First-principles data

## amorphous Ga-Zn oxide (Ga:Zn = 5:1), O atom (neighbours Ga at 1.80 Å (which has 4 O), Ga at 1.82 Å (4 O), Zn at 1.97 Å (5 O)), defect-free, quenched sample 7, 1 eV broadening, energy scale calibrated to ZnO's measured peak
r2SCAN with a full core hole results
remark: such values missed their lab check; a learned potential made the glass
onset of the O K-edge absorption (where the cross-section reaches 0.25 Mb): 532.60 eV
centroid of the O K-edge absorption (over 528 to 548 eV): 539.10 eV
peak energy of the O K-edge absorption (1st of 3 peaks): 536.2 eV
peak energy of the O K-edge absorption (2nd of 3 peaks): 537.8 eV
peak energy of the O K-edge absorption (3rd of 3 peaks): 543.0 eV

## amorphous 2:2:1 indium-gallium-zinc oxide, O atom (neighbours Ga at 1.91 Å (which has 4 O), Zn at 2.02 Å (4 O), Zn at 2.05 Å (4 O), In at 2.15 Å (5 O)), quenched structure 8, no defects, broadening of 1 eV, energy axis shifted so the ZnO peak matches experiment
LAK with a full core hole on r2SCAN geometries results
remark: such values missed their lab check; a learned potential made the glass
onset of the O K-edge absorption (where the cross-section reaches 0.25 Mb): 532.24 eV
centroid of the O K-edge absorption (over 528 to 548 eV): 538.53 eV
peak energy of the O K-edge absorption (1st of 4 peaks): 533.8 eV
peak energy of the O K-edge absorption (2nd of 4 peaks): 538.2 eV
peak energy of the O K-edge absorption (3rd of 4 peaks): 541.0 eV
peak energy of the O K-edge absorption (4th of 4 peaks): 545.5 eV

## amorphous 1:2:1 indium-gallium-zinc oxide, O atom (neighbours Ga at 1.82 Å (which has 4 O), Ga at 1.95 Å (5 O), Ga at 1.98 Å (5 O)), quenched structure 8, no defects, broadening of 1 eV, energy axis shifted so the ZnO peak matches experiment
r2SCAN with half a core hole results
remark: such values missed their lab check; a learned potential made the glass
onset of the O K-edge absorption (where the cross-section reaches 0.25 Mb): 532.73 eV
centroid of the O K-edge absorption (over 528 to 548 eV): 539.29 eV
peak energy of the O K-edge absorption (1st of 3 peaks): 535.2 eV
peak energy of the O K-edge absorption (2nd of 3 peaks): 538.5 eV
peak energy of the O K-edge absorption (3rd of 3 peaks): 540.8 eV

## a-InGaO (In:Ga = 3:1), O atom (neighbours Ga at 1.93 Å (which has 4 O), In at 2.13 Å (5 O), In at 2.27 Å (6 O), In at 2.29 Å (6 O)), quenched structure 5, no defects, broadening of 1 eV, energy axis shifted so the ZnO peak matches experiment
r2SCAN with a full core hole results
remark: such values missed their lab check; a learned potential made the glass
onset of the O K-edge absorption (where the cross-section reaches 0.25 Mb): 532.05 eV
centroid of the O K-edge absorption (over 528 to 548 eV): 538.22 eV
peak energy of the O K-edge absorption (1st of 2 peaks): 533.8 eV
peak energy of the O K-edge absorption (2nd of 2 peaks): 538.2 eV

## amorphous 1:1:2 indium-gallium-zinc oxide, O atom (neighbours Zn at 1.95 Å (which has 4 O), Zn at 2.00 Å (4 O), Zn at 2.04 Å (4 O), Zn at 2.07 Å (4 O)), quenched structure 6, no defects, broadening of 1 eV, energy axis shifted so the ZnO peak matches experiment
LAK with a full core hole on r2SCAN geometries results
remark: such values missed their lab check; a learned potential made the glass
onset of the O K-edge absorption (where the cross-section reaches 0.25 Mb): 531.75 eV
centroid of the O K-edge absorption (over 528 to 548 eV): 538.12 eV
peak energy of the O K-edge absorption (1st of 2 peaks): 533.6 eV
peak energy of the O K-edge absorption (2nd of 2 peaks): 540.6 eV

## amorphous In-Ga-Zn oxide (In:Ga:Zn = 3:2:1), O atom (neighbours In at 2.07 Å (which has 5 O), In at 2.16 Å (5 O), In at 2.17 Å (5 O), In at 2.30 Å (5 O)), defect-free, quenched sample 6, 1 eV broadening, energy scale calibrated to ZnO's measured peak
r2SCAN with half a core hole results
remark: such values missed their lab check; a learned potential made the glass
onset of the O K-edge absorption (where the cross-section reaches 0.25 Mb): 531.61 eV
centroid of the O K-edge absorption (over 528 to 548 eV): 538.53 eV
peak energy of the O K-edge absorption (1st of 2 peaks): 533.2 eV
peak energy of the O K-edge absorption (2nd of 2 peaks): 538.3 eV

## amorphous 2:1:1 indium-gallium-zinc oxide, O atom (of a hydroxyl; neighbours In at 2.13 Å (which has 4 O), In at 2.39 Å (6 O), In at 2.57 Å (6 O); H at 0.968 Å; 0.97 Å from the defect) at interstitial H (charge +1; as a hydroxyl; nearest metals In at 2.6 Å, In at 2.8 Å, In at 2.8 Å, In at 3.0 Å and Ga at 3.1 Å), 1 eV line broadening, absolute energy scale set by the measured peak of ZnO
r2SCAN with a full core hole results
remark: such values missed their lab check; a learned potential made the glass
onset of the O K-edge absorption (where the cross-section reaches 0.25 Mb): 532.88 eV
centroid of the O K-edge absorption (over 528 to 548 eV): 538.87 eV
peak energy of the O K-edge absorption (1st of 2 peaks): 535.1 eV
peak energy of the O K-edge absorption (2nd of 2 peaks): 541.4 eV

## amorphous In-Ga-Zn oxide (In:Ga:Zn = 2:1:3), O atom (neighbours Zn at 2.03 Å (which has 4 O), In at 2.10 Å (5 O), Zn at 2.17 Å (5 O), In at 2.17 Å (6 O); 3.36 Å from the defect) at an O vacancy (charge 0; the missing O was bonded to 2 In and 2 Zn; nearest metals Zn at 1.4 Å, In at 1.8 Å, Zn at 1.9 Å, In at 2.5 Å and In at 3.5 Å), 1 eV broadening, energy scale calibrated to ZnO's measured peak
r2SCAN with a full core hole results
remark: such values missed their lab check; a learned potential made the glass
onset of the O K-edge absorption (where the cross-section reaches 0.25 Mb): 531.49 eV
centroid of the O K-edge absorption (over 528 to 548 eV): 538.41 eV
peak energy of the O K-edge absorption (1st of 2 peaks): 533.3 eV
peak energy of the O K-edge absorption (2nd of 2 peaks): 538.4 eV